Calculated properties

Sn4S5Se3 (P3m1) by MACE-MPA-0+D3(BJ) (machine-learned potential) -> formation energy -0.49 eV/atom
Ru, (10-10) film, about 9 Å thick, with Mo for the outermost Ru by DFT (LDA) -> work function 4.52 eV
tantalum pentoxide(010) surface (Pmmn), 19.7 Å film by revTPSS (remark: doubtful: it includes the strain energy of another functional's geometry) -> surface energy 0.74 J/m2
SnGeSb2Te5(010) surface (Cm), 9.1 Å film by DFT-PBEsol -> mean distance to the nearest neighbour 2.862 Å, distance between the film's outermost nuclei 6.747 Å, shortest distance between two atoms 2.721 Å